- Y₈CP₃S₃ in No. 166: DFT-r2SCAN shortest Y–C bond length 2.56 angstrom, shortest Y–P bond length 2.74 angstrom, shortest Y–S bond length 2.80 angstrom
- C₁₀H₁₈AgN₃O₆ in No. 2: r²SCAN+rVV10 elastic modulus c24 2.6 GPa, elastic modulus c25 3.5 GPa, elastic modulus c26 2.5 GPa, elastic modulus c34 1.4 GPa, elastic modulus c35 -0.7 GPa, elastic modulus c36 0.5 GPa
- Bi₃Te₂Se₂ in No. 12: r²SCAN+rVV10 N(EF) 0.36 per eV per atom
- Tl₃NpSb₃S₈ in No. 166: r²SCAN+rVV10 valence-band separation Ev1 − Ev2 within the VBM spin channel 0.08 eV
- CaGaF₆ in No. 225: DFT-r2SCAN N(EF) 1.08 per eV per atom
- MoFe3 in P4/mmm: DFT-r2SCAN ρ × λ (worst axis) 10.7 ×10⁻¹⁶ Ω m², degree of spin polarization of the current 4 %
- NiMnTe in No. 216: DFT-r2SCAN number of electrons in occupied 3d states per Ni atom 9.0, centroid of the occupied Ni 3d PDOS (EF = 0) -2.50 eV, number of electrons in occupied 3d states per Mn atom 5.5, centroid of the occupied Mn 3d PDOS (EF = 0) -3.59 eV, number of electrons in occupied 5s states per Te atom 1.8, centroid of the occupied Te 5s PDOS (EF = 0) -13.20 eV
- Y2CoZn in P4/mmm: DFT-r2SCAN formation energy per atom -0.26 eV per atom
- silver gallium ditelluride in No. 122: r²SCAN+rVV10 elastic modulus c11 65.6 GPa, elastic modulus c12 41.4 GPa, elastic modulus c13 42.5 GPa, elastic modulus c33 60.9 GPa, elastic modulus c44 23.7 GPa, elastic modulus c66 24.7 GPa
- Cs₄MnCl₆ in No. 9: r²SCAN+U+rVV10 formation energy relative to the convex hull 66 meV per atom, D_calc 3.41 g cm⁻³
- Ag2SnTe2Se in Cmc21: r²SCAN+rVV10 m*h,∥c 0.95 m₀, hole effective mass along the b axis 1.1 m₀, hole eff. mass (a direction) 1.7 m₀
- Rb₂SrPbF₆ in No. 225: DFT-r2SCAN energy offset between the first and second valence bands 2.28 eV
- PdCu₆Zn₂ in No. 12: DFT-r2SCAN V/N 12.3 Å3/atom
- La2C3 in I-43d: DFT-r2SCAN D_calc 6.04 g cm⁻³; vs experiment: density = 6.079 g/cm³ (X-ray density)
- C₁₈H₁₅CrNO₃ in No. 2: r²SCAN+rVV10 shortest H–C bond length 1.08 angstrom, shortest C–O bond length 1.16 angstrom, distance between nearest carbon atoms 1.33 angstrom, shortest N–C bond length 1.33 angstrom, shortest Cr–C bond length 1.81 angstrom
- InGa₂F₉ in No. 150: DFT-r2SCAN density-of-states mass of conduction electrons 0.52 m₀, effective density of states in the conduction band at 300 K 9.5e+18 cm⁻³, energy offset of the second conduction band from the first 3.37 eV, hole effective mass mh* 7.2 m₀, DOS effective mass m*_DOS (holes) 10 m₀, Nv at 300 K 8e+20 cm⁻³
- IrP3O9 in Cc: DFT-r2SCAN bulk-to-shear modulus ratio 1.80, vl 5.33 km/s, shear-wave speed cs 3.01 km/s, average elastic wave velocity vm 3.35 km/s, TD 432 K, amorphous limit of the lattice thermal conductivity 1.2 W m⁻¹ K⁻¹
- Pt2PdGa in Fmmm: DFT-r2SCAN interband contribution to ε2 at 3 eV 15, interband contribution to ε2 at 5 eV 6.8
- Rh₂SbO₆ in No. 136: DFT-r2SCAN net spin moment 0.11 Bohr magnetons per atom
- Sc₂BiTe in No. 57: r²SCAN+rVV10 elastic modulus c11 103 GPa, elastic modulus c12 39.1 GPa, elastic modulus c13 50.8 GPa, elastic modulus c22 102 GPa, elastic modulus c23 51.4 GPa, elastic modulus c33 119 GPa
- ZnGe₂VO₆ in No. 14: r²SCAN+U calculated band gap 0.20 eV
- BaPtSn₂Si in No. 107: DFT-r2SCAN Fermi-level density of states g(EF) in the presence of SOC 0.29 per eV per atom
- Zr4CoAg in P4/mmm: r²SCAN + SOC orbital magnetic moment of cobalt with spins along c 0.050 Bohr magnetons, Co orbital moment for magnetization along the a axis 0.056 Bohr magnetons
- bismuth orthogermanate in No. 220: DFT-r2SCAN abs(CQ) for Ge 11.8 MHz, frequency of the uppermost Ge NQR line 1.96 MHz, zz component of the O electric-field-gradient tensor in its principal axis system 9.43 ×10²¹ V/m², O-site field-gradient asymmetry parameter 0.74, abs(CQ) for O 5.84 MHz, frequency of the uppermost O NQR line 1.61 MHz
- MgHg in Pm-3m: DFT-r2SCAN R at λ = 450 nm 72 %, R at λ = 550 nm 93 %, R at λ = 633 nm 92 %, R at λ = 650 nm 92 %
- Cs₂As₃ in No. 69: r²SCAN+rVV10 formation energy relative to the convex hull 0.0 meV per atom, atomisation energy per atom 2.74 eV per atom, D_calc 4.19 g cm⁻³
- NaCuMgF₆ in No. 149: DFT-r2SCAN zz component of the Na electric-field-gradient tensor in its principal axis system -0.21 ×10²¹ V/m², Na-site field-gradient asymmetry parameter 0.00, abs(CQ) for Na 0.528 MHz, frequency of the uppermost Na NQR line 0.264 MHz, zz component of the Cu electric-field-gradient tensor in its principal axis system -0.116 ×10²¹ V/m², Cu-site field-gradient asymmetry parameter 0.00
- Na₄ZnTeO₆ in No. 5: DFT-r2SCAN calculated minimum vertical gap between the valence and conduction bands 2.93 eV, calculated fundamental gap including spin–orbit effects 2.88 eV
- Ti₂Ni₉Ir in No. 12: DFT-r2SCAN N(EF) 0.86 per eV per atom
- K2Cd(SeO4)2·2H2O in P-1: DFT-r2SCAN average partial charge on potassium by Bader partitioning 0.89 e, average partial charge on cadmium by Bader partitioning 1.44 e, average partial charge on hydrogen by Bader partitioning 0.64 e, average partial charge on selenium by Bader partitioning 2.96 e, average partial charge on oxygen by Bader partitioning -1.17 e
- V2MnGa in Immm: DFT-r2SCAN (remark: metallic, and in good metals electrons carry most of the heat) bulk-to-shear modulus ratio 1.48, vl 5.33 km/s, shear-wave speed cs 3.17 km/s, average elastic wave velocity vm 3.51 km/s, TD 436 K, amorphous limit of the lattice thermal conductivity 1.1 W m⁻¹ K⁻¹
- MoAlP in I4mm: DFT-r2SCAN ρ × λ (worst axis) 129 ×10⁻¹⁶ Ω m²